Calculated properties

Within r2SCAN meta-GGA, monoclinic Al3PAsSb (space group No. 8) (P = 0.5 GPa) is found to have a minimum optical phonon frequency ω_min at the Γ point (imaginary modes negative) of 83.80 1/cm, a mean κ_lat (T = 300 K) of 37.40 W m-1 K-1 and an isotopically pure lattice thermal conductivity κ_pure at 300 K, averaged over x, y and z of 37.96 W m-1 K-1.

Within DFT (PBEsol), trigonal NbW3Ti2C3 (space group No. 156) is found to have a minimum optical phonon frequency ω_min at the Γ point (imaginary modes negative) of 58.06 1/cm, a phonon resistivity ρph perpendicular to c at T = 300 K of 32.15 uOhm cm, a phonon contribution to the c-axis resistivity at 300 K of 29.80 uOhm cm, an electron-phonon coupling constant λ of 0.357 and a 300 K electron mean free path of 6.561 nm.

Nb2Ru (space group P-3m1) (at 2 GPa) was studied in PET-OMAD-S (machine-learned potential), where its minimum optical phonon frequency ω_min at the Γ point (imaginary modes negative) equals 157.3 1/cm.

Within HSE06 hybrid DFT, CsRbTe2 (space group Pmc21) (+1% biaxial strain in the (001) plane) is found to have a minimum optical phonon frequency ω_min at the Γ point (imaginary modes negative) of 26.37 1/cm.

Within HSE06 hybrid DFT, cubic Ir7In (space group No. 225) is found to have a minimum optical phonon frequency ω_min at the Γ point (imaginary modes negative) of 93.23 1/cm.

tetragonal PtCu2Al (space group No. 119) (using the PtNi2Al cell parameters) was studied in HSE06 hybrid DFT, where its minimum optical phonon frequency ω_min at the Γ point (imaginary modes negative) equals 117.8 1/cm.

Within PET-OMat-S+D3(BJ) (machine-learned potential), trigonal La2H2ClI3 (space group No. 156) (using the Y2H2ClI3 cell parameters) is found to have a minimum optical phonon frequency ω_min at the Γ point (imaginary modes negative) of 25.52 1/cm.

wurtzite CdS (space group No. 186) (under uniaxial strain of -0.75% in the [1-100] direction) was studied in DFT (PBEsol), where its minimum optical phonon frequency ω_min at the Γ point (imaginary modes negative) equals 41.36 1/cm.